DFT results

According to r²SCAN+rVV10, RuN3Cl2 in P-1 (remark: with a line 80% as strong at 127 cm⁻¹) has a strongest Raman line between 120 and 400 cm⁻¹ of 122 cm⁻¹.
At the r2SCAN level, TaNbO5 in P-1 (remark: with a line 85% as strong at 160 cm⁻¹) shows a strongest Raman line between 120 and 400 cm⁻¹ of 243 cm⁻¹.
At the r²SCAN+rVV10 level, Cs2ZnBr4 in Pnma (window: 120 400) shows a strongest Raman line between 120 and 400 cm⁻¹ of 181 cm⁻¹, a scattering efficiency of the strongest Raman line between 120 and 400 cm⁻¹ of 85.8 10⁻⁹ per cm and steradian, a scattering efficiency of all the Raman lines between 120 and 400 cm⁻¹, longitudinal ones aside of 101.6 10⁻⁹ per cm and steradian, a share of the strongest Raman line between 120 and 400 cm⁻¹ in the spectrum's area of 29 % and a highest vibration at Γ, without the longitudinal shift of 231 cm⁻¹.
According to r2SCAN, LiAuGe2Cl6 in R-3 (remark: with a line 89% as strong at 240 cm⁻¹) has a strongest Raman line between 120 and 400 cm⁻¹ of 390 cm⁻¹.
At the r²SCAN+rVV10 level, SeO2 in P63/m (window: 120 400) (remark: with a line 93% as strong at 187 cm⁻¹) shows a strongest Raman line between 120 and 400 cm⁻¹ of 255 cm⁻¹.
According to r²SCAN+rVV10, HfOS in P2_13 (remark: with a line 68% as strong at 255 cm⁻¹) has a strongest Raman line between 120 and 400 cm⁻¹ of 319 cm⁻¹.